First-principles data

crystal	symmetry	case	method	remark	result
Ti2TaC2N	P-3m1	(10-10) surface, 10.6 Å film	DFT (r2SCAN)	-	specific surface energy 3.59 J m-2
CsNa2F3	Immm, No. 71	-	r2SCAN+SOC	-	orientationally averaged effective hole mass (harmonic average) 2.135 m_0
Nb8Ni3Pt	I4mm	-	vdW-DF3-opt2	-	average volume per atom 15.8 Å³ per atom
RhPtSi	F-43m	Al substituting for Pt, 1 in 8	DFT (PBEsol)	-	substitution energy 0.58 eV
AmCl3	P63/m	-	hybrid DFT (HSE06)	doubtful	theoretical energy gap 2.29 eV
(010) MgBeCd2Te4 surface	Cm, No. 8	film 8.8 angstroms in thickness	DFT (PBEsol)	-	electron affinity χ 3.54 eV
Sn4TeSe3	Pm-3m, No. 221	-	DFT (PBEsol)	doubtful: differences from other cells or methods may come from unequal k-meshes, smearings or other settings	maximum phonon frequency at Γ (simulation cell) 115.8 cm^-1
Co2Cu5	I4/mmm	-	MACE-MPA-0 (machine-learned potential)	-	E_f 0.04 eV/atom
InGa2AlP2N2	P2	-	DFT (r2SCAN)	-	volumetric mass density 4.702 g/cm3; mean nearest-neighbour distance 2.104 Å; unit cell dimension a 5.092 Å; lattice constant b 5.045 Å; c-axis lattice parameter 5.105 Å; angle between the a and c axes of the conventional cell 91.38 deg
Ga5AlPAs5	Cm, No. 8	point defect Te(As) (site 4 of 5), sublattice concentration 1/20	hybrid DFT (HSE06)	-	theoretical widest gap in the density of states around E_F 1.486 eV; theoretical HOMO-LUMO gap 0.000 eV
MnHfF6	Fm-3m, No. 225	neutral point defect v(Mn), 32-atom host supercell, chemical potentials taken from the elemental phases	DFT (PBEsol)	-	energy of formation 5.38 eV
CsAg3Br6	P1, No. 1	neutral point defect v(Ag) (6-fold site), 30-atom host supercell, chemical potentials taken from the elemental phases	MACE-MPA-0+D3(BJ) (machine-learned potential)	-	energy of formation 1.17 eV
(101) VWSn surface	I4/mmm, No. 139	film 6.2 angstroms in thickness	DFT (r2SCAN)	-	mean nearest-neighbour distance 2.579 Å; slab thickness d between the centres of the outermost atoms 5.315 Å; shortest interatomic distance d_min 2.479 Å
Co2In3AgCu4	Amm2, No. 38	-	DFT (r2SCAN)	-	average volume per atom 15.4 Å³ per atom
(001) monoclinic CsSnCl3 surface	-	film 15.3 angstroms in thickness	PET-MAD-S 1.6+D3(BJ) (machine-learned potential)	-	specific surface energy 0.14 J m-2
La8GeSe4S3	R-3m, No. 166	point defect Br(Se) (site 2 of 2), 12.5% Br doping	DFT (r2SCAN)	-	DOS near E_F (about ±0.4 eV) 0.486 states/eV per atom
BaZnSn2	C2/c	Au substituting for Zn, 1 in 8	DFT (r2SCAN)	-	unit cell dimension a 5.010 Å; lattice constant b 19.49 Å; c-axis lattice parameter 4.776 Å; mean dopant-site bond length (CN = 5) 2.800 Å; relative change in volume per atom 0.054 %
BaC2	C2/c	(010) surface, 4.7 Å film	hybrid DFT (HSE06)	-	ionization potential 5.08 eV
(11-20) Ti4GeC2Bi surface	P-6m2, No. 187	film 7.9 angstroms in thickness	PET-OMat-S (machine-learned potential)	-	specific surface energy 1.64 J m-2
CuSbF6	Fm-3m	neutral Cu-on-Sb antisite, 32-atom cell, from the pure elements	SevenNet-l3i5 (machine-learned potential)	-	energy of formation 4.79 eV
Ca2YGa6	-	(10-10) film, about 13 Å thick ({11-20} on the underlying hexagonal axes)	DFT-LDA	-	DOS near E_F (about ±0.2 eV) 0.543 states/eV per atom
CdZn3O4	Pm, No. 6	point defect Cu(Cd) (site 2 of 2), sublattice concentration 1/4	DFT (r2SCAN)	-	unit cell dimension a 5.731 Å; lattice constant b 3.275 Å; c-axis lattice parameter 10.68 Å; mean dopant-site bond length (CN = 4) 1.993 Å; relative change in volume per atom -2.139 %
SrZn2In	R3m, No. 160	-	PET-OMat-S (machine-learned potential)	without LO-TO splitting	highest-frequency Γ mode without LO–TO splitting 180 cm^-1
LaGe5	Immm, No. 71	neutral point defect v(La), Ge-rich environment, 24 atoms per supercell	DFT (PBEsol)	-	energy of formation 2.16 eV